First-principles data

compound; space group; case; theory; remark; result; lab value
Li₁₇Zn₁₅N₁₆; I-43m, #217; -; DFT (r2SCAN); -; "modulus of elasticity in shear 91 GPa; tensile modulus 220 GPa"; -
Sc3Al5O12; Ia-3d; -; DFT (r2SCAN); -; r2SCAN electronic dielectric constant 3.70; -
ZnIn2Te4; I-4; -; a fit to the RPA's screening (on r2SCAN's bands); -; inverse screening length μ 1.14 Å⁻¹; -
Ti₆Ru₆OsAl; C2/m, #12; (53-3) face; DFT (r2SCAN); -; vacuum work function 3.87 eV; -
Hf₃Pt₂CuInSn₂; Imm2, #44; (021) face; DFT (r2SCAN); may be polar; E_surf 1.90 J/m²; -
Al₁₇P₁₈H₃; Cm, #8; -; DFT (r2SCAN); -; V/N 19.7 Å^3/atom; -
Sc₆Nb₃C₈; P-31m, #162; -; DFT (r2SCAN); -; bulk elastic modulus 183 GPa; -
W₄Ga; Fmmm, #69; -; DFT (r2SCAN); -; V/N 16.0 Å^3/atom; -
KNaNiP2; Fmmm; -; DFT (r2SCAN); -; V/N 20.6 Å^3/atom; -
W₃MoTe₁₂O₄₈; P-1, #2; (1-10) face; DFT (r2SCAN); -; E_surf 1.25 J/m²; -
FeNiPt; Cmmm; neutral Fe vacancy, Fe-rich; DFT (r2SCAN); -; formation energy E_f 1.33 eV; -
ZrWMo; Imma; (011) surface; DFT (r2SCAN); -; E_surf 3.00 J/m²; -
GeNb₂Mo₂S₈; P2₁/c, #14; -; r2SCAN+rVV10; -; bulk elastic modulus 70 GPa; -
Ge₇As₅; C2/m, #12; -; HSE06 with spin-orbit coupling; -; "proportion of Rashba-type spin texture at the CB edge calculated with HSE06 0.00 %; ΔE_valley (VBM, HSE06) 0.000 meV; HSE06 lowest direct band gap minus fundamental band gap, both including spin–orbit coupling 0.12 eV"; -
PtCuAl₄; P4/mmm, #123; -; DFT (r2SCAN); -; "modulus of elasticity in shear 53 GPa; tensile modulus 138 GPa"; -
K15N16O16ClF32; P1; -; r2SCANh; -; "ρ 2.24 g cm⁻³; energy above the lowest-energy combination of other phases 14 meV atom⁻¹"; -
AlRhF6; Imma; -; hybrid DFT (HSE06); -; computed minimum direct band gap 3.74 eV; -
NbIrSi; F-43m, #216; (110) face; DFT (r2SCAN); -; vacuum work function 4.23 eV; -
SrCo₂F₆; Cm, #8; -; DFT (r2SCAN); -; formation energy from the elements -2.84 eV/atom; -
NaMgHf₂B₆; P-3m1, #164; -; DFT (r2SCAN); -; "ρ 6.65 g cm⁻³; cohesive energy per atom 5.89 eV/atom; N(EF) 0.135 per eV per atom"; -
W35C37; P3m1; -; DFT (r2SCAN); -; V/N 10.4 Å^3/atom; -
Mg₂SnSe₄; P2/m, #10; -; r2SCAN+rVV10; -; net magnetization 0.00 Bohr magnetons per atom; -
millerite (NiS); R3m; (11-20) surface, slab: large; BEEF-vdW, on RPBE's structures; -; "energy of adsorption Ead of hydrogen at the BEEF-vdW level -0.17 eV; energy of adsorption Ead of sulfur at the BEEF-vdW level -0.09 eV; ΔE_H* − ΔE_S* from BEEF-vdW -0.08 eV"; -
Be₂AlCN; P6₃/mmc, #194; -; DFT (r2SCAN); -; net magnetization 0.00 Bohr magnetons per atom; -
Rb₄Ta₅W₁₀N₂₀; Amm2, #38; (100) face; DFT (r2SCAN); -; E_surf 0.30 J/m²; -
CrSnAsO₆; P4₂nm, #102; -; hybrid DFT (HSE06); -; V/N 10.2 Å^3/atom; -
W₉Al; P4/m, #83; -; DFT (r2SCAN); -; V/N 15.8 Å^3/atom; -
VWO₅; P2₁2₁2₁, #19; -; r2SCAN+U; -; V/N 16.0 Å^3/atom; -
Ag14Hg6TcSi7O28; C2; -; hybrid DFT (HSE06); -; computed bandgap 0.00 eV; -
stannite-type Cu₂ZnSiSe₄; -; -; DFT (r2SCAN); -; "ρ 5.27 g cm⁻³; energy above the lowest-energy combination of other phases 6 meV atom⁻¹; cohesive energy per atom 3.49 eV/atom"; Cu2ZnSiSe4 (Pmn21): density = 5.25 g/cm³
GeAs₂Te₄; R3m, #160; -; rev-vdW-DF2; -; computed bandgap 0.07 eV; -
ZnSe; -; neutral V_Zn center, Zn-rich; r2SCAN+rVV10; -; formation energy E_f 3.67 eV; -